LAK on r2SCAN+rVV10 geometries run on Zr-doped 2H-MoTe2 (P63/mmc) with 4.17% of Mo sites substituted (5.4×10²⁰ cm⁻³), layered bulk, q = 0 dopants in a periodic supercell, cell fixed at the host r2SCAN+rVV10 lattice, dopant site mm2, spin-orbit coupling not included (remark: not checked against measurements; another form is close in energy, and other methods may prefer it) finished: calculated E_LUMO − E_HOMO of the doped cell over the sampled k-points = 0.204 eV
CCSD(T)//ωB97X-D3(BJ) run on gas-phase dissociative ionization e⁻ + SnCl2(OMe2) → SnCl2⁺ + Me2O + 2 e⁻ (remark: not checked against measurements) finished: thermodynamic threshold (T = 0 K) = 10.78 eV
HSE06 on r2SCAN geometries run on amorphous mixed oxide of indium, gallium and zinc in the atomic proportions 2:1:1, metal with a share of the trapped electrons at an O vacancy holding one H (charge -1; with two electrons trapped on metals) (remark: such values missed their lab check, which had only other elements; a learned potential made the glass; most sites may ionize in a larger cell; some sites aren't minima in HSE06; some sites include a lasting rearrangement of the glass; most sites are probably less stable than at charge +1) finished: mean absolute value of C_Q(In-115) over the 3 sites bonded to 4 O plus 1 H = 247 MHz, mean abs(C_Q) of ¹¹⁵In bonded to 5 O (5 sites) = 245 MHz
HISS run on MgO in Fm-3m, Mn on Mg's site, net spin 4 μB at charge +1 and 5 μB at charge 0 (remark: such values missed their lab check) finished: FWHM at 0 K of the luminescence from electron capture by a centre of charge +1 = 0.91 eV, luminescence band width at 0 K for capture of a hole by the defect with charge 0 = 0.77 eV
HSE06 on r2SCAN geometries run on amorphous mixed oxide of indium, gallium and zinc in the atomic proportions 2:3:1, O atom (bonded to 1 In, 1 Ga and 2 Zn; to 1 Ga and 2 Zn without the defect; 3.22 Å from the defect) at an O vacancy holding two H (charge +2; as one H on metal and a hydroxyl; the missing O was bonded to 2 In and 1 Ga; nearest metals Ga at 1.8 Å, In at 2.1 Å, In at 2.5 Å, Ga at 2.9 Å and Zn at 3.1 Å) (remark: such values missed their lab check; a learned potential made the glass) finished: ¹⁷O quadrupole coupling constant (C_Q) = 2.30 MHz
rev-vdW-DF2 run on dissociation of adsorbed CH3CH(CH3)OH into adsorbed CH3CH(CH2)OH and H on Mo(110) with 1.7 preadsorbed ethylbenzene molecules per nm², 1.75 nm² cell, PhEt: ethylbenzene (remark: this method missed its lab check on clean surfaces' barriers; the search may have missed a lower arrangement of the layer) finished: activation barrier relative to the adsorbed reactant = 0.77 eV
r2SCAN + T-matrix and Boltzmann transport run on zinc blende GeSi, silver-on-germanium substitution, ordered approximant, net defect charge -1 e, 1×10²⁶ defects/m³, e-ph scattering omitted (remark: this method missed its lab check on dopants that give free carriers; rough, as its electronic state depends on the k-points; the real, disordered material conducts heat much less well; sensitive to a small gap between the defect's levels) finished: suppression of the phonon thermal conductivity at 300 K = 76 %, Δ(1/κ) at 300 K = 25 m K/kW
PBEsol ΔSCF on r2SCAN+rVV10 geometries run on amorphous Si3N4 with 4.3 NH2 and 4.3 NH per nm², C atom (in C7H6O; bonded to H and 2 C; one of 5 alike) of reacted benzaldehyde (inserted into a surface Si-N bond), coverage 0.86 per nm² (remark: not checked against measurements; one small patch, and a learned potential made the glass; the surface is metastable, as it has a lower form; other products may be lower) finished: core-level C 1s binding-energy shift (relative to C bonded to H and 2 C in gaseous benzaldehyde, a mean over 5 such atoms) = -1.24 eV